Computed values

formula; space group; system; theory; remark; result
loss of one H atom from adsorbed CH3CH2OH to the Mo(110) surface, leaving CH3CHOH* and H*, at a (CH3)3CN precoverage of 2.9 per nm²; -; A = 1.75 nm²; RPBE//rev-vdW-DF2; the reactant is unbound in this method, so this means little; E_TS − E_IS, with the adsorbed reactant as initial state 1.07 eV
CH2CH* → C2H2* + H* on Al/Ru-terminated RuAl(110); -; -; harmonic transition-state theory on optB88-vdW//rev-vdW-DF2; "the same calculation in rev-vdW-DF2 missed its lab check on barriers; the saddle is mainly another motion than the bond's breaking"; "200 °C forward rate constant, log10(k/s⁻¹) 8.2; 300 °C forward rate constant, log10(k/s⁻¹) 9.0; 400 °C forward rate constant, log10(k/s⁻¹) 9.6; log10 of the reverse reaction rate per site in s⁻¹ at unit coverages and 300 °C 2.1"
V_O near the orthorhombic HfO2(100)/amorphous SiO2 interface; -; site 3.0 Å deep in the orthorhombic HfO2 layer from interface 1, bound to 4 Hf atoms; HISS; "one site in one model; the same calculation in HSE06 missed its lab check"; "trap energy above the o-HfO2 valence band maximum, +2/+1 transition 4.75 eV; trap energy above the o-HfO2 valence band maximum, +1/0 transition 4.87 eV; trap energy above the o-HfO2 valence band maximum, 0/-2 transition 6.18 eV"
Pd2Si; P-62m; In migration by the vacancy mechanism, on Pd's site, paired with a vacancy of Pd; RPBE on r2SCAN geometries; the same calculation in r2SCAN missed its lab check; E_a for diffusion at constant c_v 0.88 eV
IrO2; P42/mnm; Rh_i; r²SCAN; -; "Rh Bader charge 0.89 e; Rh magnetic moment 0 μB; trace of the relaxation volume tensor 13.6 Å³; minimum Rh-O distance 2.03 angstrom; minimum Rh-Ir distance 2.49 angstrom"
Si dangling bond (backed by three C) with added OH near the interface of SiO2 on the polar faces of 4H-SiC (model 3); -; in the 4H-SiC, 0.7 Å away from interface 1 with SiO2, Si face (0001); HISS; "one site in one model; the site was built around H, so may be tight; a lower structure may be missing; its depth differs with its charge; not checked against measurements"; "E_b (positive if bound) relative to an isolated OH radical at fixed charge 0 5.53 eV; binding energy (positive if bound) relative to a free OH radical (Fermi level at the VBM of 4H-SiC) 3.71 eV; binding energy (positive if bound) relative to a free OH radical (Fermi level at mid-gap of 4H-SiC) 5.53 eV; binding energy (positive if bound) relative to a free OH radical (Fermi level at the CBM of 4H-SiC) 5.17 eV"
substitutional fluorine impurity (F_O) in amorphous In2O3; -; at the oxygen site with four indium nearest neighbours at 2.12, 2.15, 2.17 and 2.47 Å prior to defect formation; HSE06 (relaxed in HSE06); "a learned potential made the glass; not checked against measurements; one site in one model; includes a lasting rearrangement of the glass"; Fermi level, counted upwards from the conduction band minimum, at which the ion takes two electrons and parts into a neutral O vacancy and a distant ion (charge +1) 0.78 eV
amorphous gallium zinc oxide with an atomic Ga:Zn ratio of 5:1; -; "O atom (bonded to 2 Ga and 1 Zn; 3.71 Å from the defect) at interstitial H (charge -1; as H on metal; nearest metals Ga at 1.7 Å, Ga at 1.9 Å, Ga at 2.7 Å, Ga at 3.3 Å and Ga at 3.4 Å)"; r²SCAN; "not checked against measurements; a learned potential made the glass; usually not the lowest form at this charge; without the cell's charged background, about 0.2 eV higher per unit of positive charge; with the core hole its sign may differ"; "O 1s XPS binding energy shift (initial-state approximation) referenced to the mean of all O sites in the defect-free film -0.11 eV; initial-state oxygen 1s core-electron binding energy minus that of the same atom without the defect -0.18 eV"
RuTi; Pm-3m; La on Ru's site, rich limits set by the pure elements or spontaneous vacancies, ignoring other compounds; RPBE on r2SCAN geometries; "not checked against measurements; may not be converged with the cell's size"; "dissolution energy of La from bulk La (Ru-rich) 5.55 eV; dissolution energy of La from bulk La (Ti-rich) 4.06 eV"
cubic AlAs; -; Cr_Al, minimum-energy configuration at every charge state; r²SCAN; not checked against measurements; "transition level ε(−/0) measured from the VBM 1.06 eV; ∂(ε(0/-1) − E_VBM)/∂P 18 meV/GPa; ∂(E_CBM − ε(0/-1))/∂P -38 meV/GPa"
Si3H8(ads) → SiH3SiH2(ads) + SiH3(ads) on Si-terminated MoSi2(112) (tetragonal phase) precovered with 4.0×10¹⁴ N(CH3)2 per cm²; -; A = 1.24 nm²; harmonic transition-state theory on rev-vdW-DF2; "this method missed its lab check on clean surfaces' barriers; only an estimate, as no saddle converged"; "200 °C forward rate constant, log10(k/s⁻¹) -6.0; 300 °C forward rate constant, log10(k/s⁻¹) -3.0; 400 °C forward rate constant, log10(k/s⁻¹) -0.9; log10 of the reactive sticking probability at 300 °C, assuming no blocking by the layer -16.3"
H-terminated Si(100)-(2×1) with one H per dimer atom; -; reaction Si-H* + AlMe3 → Si-Me* + AlHMe2 (ligand's swap with surface hydrogen), simulation cell of area 1.18 nm²; HSE06-D3(BJ)//r2SCAN+rVV10; its k-points omit Γ, so the gap may be too wide; vacuum-aligned lowest empty level of the slab after reaction and purge of any gaseous product -3.23 eV
SH/H-terminated Ge(100)-(2×1), one of each per dimer, with all SH groups on the same side of the dimer row; -; reaction S-H* + ZnEt2 → S-ZnEt* + C2H6 (first ligand exchange), surface supercell of 1.28 nm²; transition-state theory on HSE06-D3(BJ)//r2SCAN+rVV10; r2SCAN+rVV10 missed its lab check on barriers; "log10 of the surface reaction rate constant in s⁻¹, starting from the adsorbed state, at 100 °C 5.1; log10 of the surface reaction rate constant in s⁻¹, starting from the adsorbed state, at 200 °C 6.6; log10 of the surface reaction rate constant in s⁻¹, starting from the adsorbed state, at 300 °C 7.6; log10 of the surface reaction rate constant in s⁻¹, starting from the adsorbed state, at 400 °C 8.3"
a-InGaZnO (In:Ga:Zn = 1:4:1); -; "In atom (bonded to 6 O; 3.46 Å from the defect) at interstitial H (charge -1; as a hydroxyl; nearest metals Ga at 2.3 Å, Ga at 2.5 Å, Ga at 2.5 Å, Ga at 2.9 Å and In at 3.3 Å)"; HSE06 on r2SCAN geometries; "such values missed their lab check, which had only other elements; a learned potential made the glass; metals trap two of the electrons, and in HSE06 such forms are almost never as stable as charge +1; includes a lasting rearrangement of the glass"; C_Q (e²qQ/h) of ¹¹⁵In 115 MHz
Sb2Te3; -; recoiling Sb atom, tetradymite structure, bonded to 6 Te, 140-atom cell at 0 K, at r2SCAN+rVV10's lattice, kicked along [-0.49 -0.51 1 -0.26], 24° from pointing at a bonded neighbour, on a line that passes 1.3 Å from the Te atom 2.9 Å ahead; r2SCAN molecular dynamics; not checked against measurements; "excess energy of the relaxed damaged cell over the undamaged cell following a recoil of 13.1 eV 2.92 eV; excess energy of the relaxed damaged cell over the undamaged cell following a recoil of 14.3 eV 2.92 eV"
monoclinic Ga2O3; -; Au_Ga, Ga site in a shell of 6 O, mean radius 2.00 Å, charge states +2 and +1 with net moments of 0 μB and 1 μB respectively; DD-r2SCAN; such values missed their lab check; emission linewidth at 0 K for electron capture by the +2 charge state 0.57 eV
gaseous SnH3Cl; -; name: chlorotrihydridotin; binary-encounter-Bethe (BEB) theory on G0W0 levels//ωB97X-D3(BJ); this method missed its lab check; peak electron-impact TICS 8.81 Å²
GaN (wurtzite), Mg content 16.7% and Si content 16.7% of cation sites; -; +2% biaxially strained (0001) film, disorder represented by a single Ga32Mg8Si8N48 SQS, concerted polarization flip through the flat-layered hexagonal structure; r2SCAN+rVV10; -; "mean anion displacement between the two polarization states, relative to the cations 1.185 angstrom; average dynamical charge per anion along the switching path -3.05 e"
oxygen vacancy near the Si4O5N2/Si(001) interface; -; 1.5 Å from interface 1 on the amorphous Si4O5N2 side; r²SCAN; "one site in one model; shallow levels aren't counted"; defect charge stable across the Si bandgap 0.00 e
atomic Cl adsorbed on Co/Si-terminated CoSi(100) precovered with 1.9 (EtCp) per nm²; -; A = 1.56 nm²; optB88-vdW//rev-vdW-DF2; the same calculation in rev-vdW-DF2 missed its lab check on clean surfaces; adsorption energy (negative values indicate binding) -3.60 eV
β-Si3N4(0001) with NH2 and NH coverages of 6.0 and 6.0 nm⁻²; -; band of the rock of NH2 bonded to Si (2 modes per cell) at the reacting site after the step N-H* + Si(nPr)Cl3 → N-Si(nPr)Cl2* + HCl, simulation cell of 1.5 nm²; rev-vdW-DF2; "such values missed their lab check in r2SCAN+rVV10; the product may have lower forms"; intensity-weighted average harmonic wavenumber 871 cm^-1
interstitial O near the Al2SiO5/GaN(0001) interface; -; 1.3 Å into the GaN from interface 2, the N face, (000-1), of GaN against Al2SiO5, bonded to 4 Ga at charge +2, bonded to 3 Ga at charge -2; HSE06; "one site in one model; a metastable level; includes a wider rearrangement of the stack; the defect moves or rebonds away from this site; its depth differs with its charge; this method missed its lab check; includes rebonding"; configuration coordinate displacement ΔQ for the +2/+1 transition 17.0 amu^½ Å
anatase TiO2; I41/amd; N on O's site next to N on O's site, charge +1, spin 1/2, about Cs symmetry, nucleus: Ti with 4 O at 1.84 to 1.93 Å and 2 N at 1.90 to 2.23 Å, 2.23 Å from the atom with the most spin; r2SCAN on HSE06 geometries; "hardly checked against measurements for such a metal; this charge is never the stable one; the orbital term is left out, and may be large; in a test radical the isotropic part was over 25% off the all-electron value"; dipolar hyperfine constant T for ⁴⁷Ti (A∥ = a_iso + 2T) 0.48 MHz
a-InGaZnO (In:Ga:Zn = 3:2:1); -; "O atom (bonded to 3 In and 1 Ga; 3.07 Å from the defect) at an O vacancy (charge 0; the missing O was bonded to 1 In, 1 Ga and 1 Zn; nearest metals In at 1.8 Å, Ga at 2.5 Å, Zn at 2.6 Å, Zn at 2.7 Å and In at 3.3 Å)"; HSE06 on r2SCAN geometries; "such values missed their lab check; a learned potential made the glass; it may ionize in a larger cell"; oxygen-17 quadrupolar coupling C_Q 2.69 MHz
4H-SiC; -; (V_Si + P_Si) complex, on a hexagonal Si lattice site and a quasi-cubic Si lattice site, respectively, total spin moment 1 μB in the -2 charge state and 0 μB in the -3 charge state; HSE06; such values missed their lab check; "lattice relaxation energy in charge state -2, starting from the relaxed structure of charge state -3 0.37 eV; Huang–Rhys factor in charge state -2, starting from the geometry of charge state -3 4.8; energy of the effective phonon mode at charge -2, 1D configuration coordinate for the -2/-3 transition 67 meV; lattice relaxation energy in charge state -3, starting from the relaxed structure of charge state -2 0.40 eV; Huang–Rhys factor in charge state -3, starting from the geometry of charge state -2 5.1; energy of the effective phonon mode at charge -3, 1D configuration coordinate for the -2/-3 transition 73 meV"
fifth intermediate in the aqueous cleavage of the Si-O bond of Si(OSiH3)F2-OSiH3 (a cluster model of SiO2) by acid hydrolysis with H3O⁺; -; "1 further explicit water, etchant at 1 mol/L, associative path; at this point: adduct"; B3LYP-D4/C-PCM; -; length of the Si–O bond to the leaving group 1.943 angstrom
bare InAs(110); -; "etch step *In + *AsH2 + HF(g) → *In-F + AsH3(g) (HF turning AsH2 into AsH3; once the site has reacted with 2 HF), 1.57 nm² cell"; HSE06-D3(BJ)//r2SCAN+rVV10; "its k-points omit Γ, so the gap may be too wide; the saddle covers only a later part of the step"; calculated HOMO–LUMO gap of the thin slab at the transition state, including surface states 2.07 eV
reaction NH3* + F* → NH2* + HF* on the Co/Si-terminated CoSi2(110) surface; -; -; harmonic transition-state theory on optB88-vdW//rev-vdW-DF2; the same calculation in rev-vdW-DF2 missed its lab check on barriers; "log10 of the forward rate constant in site⁻¹ s⁻¹ at 200 °C and unit coverages -2.2; log10 of the forward rate constant in site⁻¹ s⁻¹ at 300 °C and unit coverages 0.4; log10 of the forward rate constant in site⁻¹ s⁻¹ at 400 °C and unit coverages 2.3; log10 of the reverse reaction rate per site in s⁻¹ at unit coverages and 300 °C 8.2"
a-InGaZnO (In:Ga:Zn = 2:1:3); -; "O atom (bonded to 4 In; 2.95 Å from the defect) at an O vacancy (charge 0; the missing O was bonded to 2 In and 2 Zn; nearest metals In at 1.3 Å, Zn at 2.1 Å, In at 2.4 Å, Zn at 3.1 Å and Zn at 3.1 Å)"; LAK on r2SCAN geometries; "such values missed their lab check; a learned potential made the glass"; oxygen-17 quadrupolar coupling C_Q 2.87 MHz
a-HfO2 (6.7 F/nm²); -; "N atom (bonded to 3 H, and to Hf of the surface; donating an H bond to F) of intact adsorbed NH3, θ = 0.84 nm⁻²"; PBEsol ΔSCF on r2SCAN+rVV10 geometries; "its lab check passed, but had no case like this; one small patch, and a learned potential made the glass; the surface is metastable, as it has a lower form; a bond of the surface opens"; N 1s BE (vs. E_vac of the adsorbate-free surface, one-point calibration to experiment) 406.30 eV
near-interface Si dangling bond with two Si and one Ge back-bonds in the HfO2/SiO2/Si-strained Si0.5Ge0.5(001) stack; -; 0.5 Å into the Si0.5Ge0.5 from interface 1, the upper (001) face of Si0.5Ge0.5 against SiO2, total charge 0, reaction: Si• + H2 → Si-H + H; HSE06; "one path at one site in one model; the bonds that change differ from those named; this method missed its lab check"; reaction energy from isolated reactants to isolated products 1.07 eV
the reaction H2* → 2 H* on Rh(211) precovered with 2.2 (MeCp) per nm²; -; 1.78 nm² cell; r2SCAN+rVV10//rev-vdW-DF2; "the same calculation in rev-vdW-DF2 missed its lab check on clean surfaces' barriers; an adsorbed state may be short-lived; it may split as it lands; no saddle, as the path falls straight to the products; the slab's lower magnetic state isn't used"; E_max(proposed path) − E(adsorbed reactant) 0.02 eV